Computed values

Within r²SCAN, the 12 O atoms (those within 4 Å of the defect) at an O vacancy (charge +2; the missing O was bonded to 3 Ga; nearest metals Ga at 2.2 Å, Ga at 2.5 Å, Ga at 2.6 Å, Ga at 3.1 Å and Zn at 3.1 Å) in Ga-Zn-O in the amorphous phase (Ga:Zn at. ratio 5:1) (remark: not checked against measurements; a learned potential made the glass; without the cell's charged background, about 0.2 eV higher per unit of positive charge) is found to have an average defect-induced change in the initial-state O 1s binding energy of the same atoms of 0.28 eV.
The 12 non-hydroxyl O atoms (those within 4 Å of the defect) at interstitial H (charge -1; as a hydroxyl; nearest metals In at 2.5 Å, In at 2.5 Å, Ga at 2.5 Å, Ga at 2.6 Å and In at 2.6 Å) in amorphous In-Ga oxide (In:Ga = 1:2) was studied in r²SCAN (remark: not checked against measurements; a learned potential made the glass; metals trap two of the electrons, and in HSE06 such forms are almost never as stable as charge +1; without the cell's charged background, about 0.2 eV higher per unit of positive charge), where its average defect-induced change in the initial-state O 1s binding energy of the same atoms equals -0.13 eV.
The 13 O atoms (those within 4 Å of the defect) at an O vacancy holding one H (charge +1; as H on metal; the missing O was bonded to 2 In and 1 Zn; nearest metals In at 2.1 Å, Zn at 2.5 Å, Zn at 2.6 Å, In at 2.7 Å and Zn at 3.2 Å) in a-In–Ga–Zn–O with cation ratio In:Ga:Zn = 2:1:2 was studied in r²SCAN (remark: not checked against measurements; a learned potential made the glass; without the cell's charged background, about 0.2 eV higher per unit of positive charge), where its average defect-induced change in the initial-state O 1s binding energy of the same atoms equals -0.03 eV.
The 14 non-hydroxyl O atoms (those within 4 Å of the defect) at interstitial H (charge -1; as a hydroxyl; nearest metals Zn at 2.4 Å, In at 2.6 Å, In at 2.6 Å, In at 2.7 Å and In at 2.9 Å) in In-Zn-O in the amorphous phase (In:Zn at. ratio 5:1) was studied in r²SCAN (remark: not checked against measurements; a learned potential made the glass; metals trap two of the electrons, and in HSE06 such forms are almost never as stable as charge +1; includes a lasting rearrangement of the glass; without the cell's charged background, about 0.2 eV higher per unit of positive charge), where its average defect-induced change in the initial-state O 1s binding energy of the same atoms equals -0.03 eV.
The 10 O atoms (those within 4 Å of the defect) at interstitial H (charge -1; as H on metal; nearest metals In at 1.7 Å, In at 2.2 Å, In at 2.6 Å, In at 2.8 Å and In at 2.9 Å) in non-crystalline In₂O₃ was studied in r²SCAN (remark: not checked against measurements; a learned potential made the glass; usually not the lowest form at this charge; without the cell's charged background, about 0.2 eV higher per unit of positive charge), where its average defect-induced change in the initial-state O 1s binding energy of the same atoms equals -0.18 eV.
Within r²SCAN, the 12 O atoms (those within 4 Å of the defect) at an O vacancy (charge +2; the missing O was bonded to 2 In and 1 Ga; nearest metals In at 1.4 Å, In at 2.5 Å, Zn at 2.9 Å, Ga at 3.0 Å and Zn at 3.3 Å) in a-In–Ga–Zn–O with cation ratio In:Ga:Zn = 5:1:3 (remark: not checked against measurements; a learned potential made the glass; includes a lasting rearrangement of the glass; without the cell's charged background, about 0.2 eV higher per unit of positive charge) is found to have an average defect-induced change in the initial-state O 1s binding energy of the same atoms of -0.06 eV.
The 12 O atoms (those within 4 Å of the defect) at an O vacancy (charge +2; the missing O was bonded to 1 In and 2 Ga; nearest metals Ga at 2.0 Å, In at 2.4 Å, Ga at 3.0 Å, Ga at 3.1 Å and Ga at 3.2 Å) in amorphous In-Ga-Zn oxide (In:Ga:Zn = 1:2:1) was studied in r²SCAN (remark: not checked against measurements; a learned potential made the glass; without the cell's charged background, about 0.2 eV higher per unit of positive charge), where its average defect-induced change in the initial-state O 1s binding energy of the same atoms equals 0.16 eV.
Within r²SCAN, the 13 non-hydroxyl O atoms (those within 4 Å of the defect) at interstitial H (charge +1; as a hydroxyl; nearest metals Ga at 2.6 Å, Ga at 2.6 Å, In at 2.7 Å, Zn at 2.8 Å and Ga at 2.8 Å) in a-In–Ga–Zn–O with cation ratio In:Ga:Zn = 2:3:1 (remark: not checked against measurements; a learned potential made the glass; includes a lasting rearrangement of the glass; without the cell's charged background, about 0.2 eV higher per unit of positive charge) is found to have an average defect-induced change in the initial-state O 1s binding energy of the same atoms of 0.06 eV.
Within r²SCAN, the 11 non-hydroxyl O atoms (those within 4 Å of the defect) at interstitial H (charge -1; as a hydroxyl; nearest metals Ga at 2.4 Å, In at 2.4 Å, Ga at 2.5 Å, Zn at 2.6 Å and Ga at 2.7 Å) in a-In–Ga–Zn–O with cation ratio In:Ga:Zn = 1:4:1 (remark: not checked against measurements; a learned potential made the glass; metals trap two of the electrons, and in HSE06 such forms are almost never as stable as charge +1; without the cell's charged background, about 0.2 eV higher per unit of positive charge) is found to have an average defect-induced change in the initial-state O 1s binding energy of the same atoms of -0.25 eV.
Within r²SCAN, the 10 O atoms (those within 4 Å of the defect) at an O vacancy (charge +2; the missing O was bonded to 1 Ga and 3 Zn; nearest metals Ga at 2.1 Å, Zn at 2.3 Å, Zn at 2.4 Å, Zn at 2.5 Å and Zn at 3.2 Å) in Ga-Zn-O in the amorphous phase (Ga:Zn at. ratio 1:2) (remark: not checked against measurements; a learned potential made the glass; without the cell's charged background, about 0.2 eV higher per unit of positive charge) is found to have an average defect-induced change in the initial-state O 1s binding energy of the same atoms of 0.52 eV.
Within r²SCAN, the 18 O atoms (those within 4 Å of the defect) at an O vacancy with one H 2.3 Å away (charge -1; as H on metal; the missing O was bonded to 1 Ga and 3 Zn; the metals nearest to the vacant site are Ga at 1.5 Å, Zn at 1.7 Å, Zn at 1.7 Å, Zn at 2.6 Å and In at 3.4 Å) in a-In–Ga–Zn–O with cation ratio In:Ga:Zn = 1:3:6 (remark: not checked against measurements; a learned potential made the glass; metals trap two of the electrons, and in HSE06 such forms are almost never as stable as charge +1; without the cell's charged background, about 0.2 eV higher per unit of positive charge) is found to have an average defect-induced change in the initial-state O 1s binding energy of the same atoms of -0.10 eV.
The 11 O atoms (those within 4 Å of the defect) at an O vacancy (charge +2; the missing O was bonded to 2 Ga and 2 Zn; nearest metals Ga at 1.9 Å, Zn at 2.2 Å, Zn at 2.3 Å, Ga at 3.3 Å and Zn at 3.6 Å) in Ga-Zn-O in the amorphous phase (Ga:Zn at. ratio 1:1) was studied in r²SCAN (remark: not checked against measurements; a learned potential made the glass; includes a lasting rearrangement of the glass; without the cell's charged background, about 0.2 eV higher per unit of positive charge), where its average defect-induced change in the initial-state O 1s binding energy of the same atoms equals 0.09 eV.